r2SCAN+rVV10 run on tetragonal (P42/nmc) HfO2 co-doped with 3.12 at.% Sr and 6.25 at.% Nb (cation basis), fully relaxed, single Hf29Nb2SrO64 SQS (remark: the tetragonal cell is distorted, and is tetragonal only on average) finished: CN_eff(O) = 3.3, mean interatomic distance from O to its bonded neighbors = 2.131 Å
r2SCAN+rVV10 run on antipolar o-ZrO2 (Pbca) with 12.5% of cation sites occupied by La and 6.25% by Mo, fully relaxed, single Zr26La4Mo2O64 SQS finished: CN_eff(O) = 3.1, mean interatomic distance from O to its bonded neighbors = 2.136 Å
r2SCAN+rVV10 run on polar orthorhombic (Pca21) Hf0.5Zr0.5O2 with Ce on 12.5% of the cation sites, clamped to the polar phase's (001) plane at 0% biaxial strain, in its own lowest orientation, one quasi-random Hf14Zr14Ce4O64 cell finished: CN_eff(O) = 3.4, mean interatomic distance from O to its bonded neighbors = 2.153 Å
r2SCAN+rVV10 run on antipolar orthorhombic (Pbca) ZrO2 with Ca on 6.25% of the cation sites and Nb on 12.5% of the cation sites, stress-free, one quasi-random Zr26Nb4Ca2O64 cell finished: CN_eff(O) = 3.3, mean interatomic distance from O to its bonded neighbors = 2.132 Å